Calculated properties

r2SCAN gives a (11-20) slab of Mn₂IrN (space group P-6m2) (4.0 Å thick film) (remark: doubtful: the cells may be in different spin or electronic states, so their differences needn't come from the stated change) a workfunction of 4.20 eV.
HSE03 gives the (0001) surface of Au6GeBi2 (space group P-3m1) (17.4 Å film) a workfunction of 4.62 eV.
N12 gives a (10-10) slab of LaRhSn (space group P-62m) (19.3 Å thick film) a workfunction of 2.36 eV.
r²SCAN+D3(BJ) predicts that a (111) slab of AuCu3-type YbSn₃ (8.0 Å thick film) has a workfunction of 3.84 eV.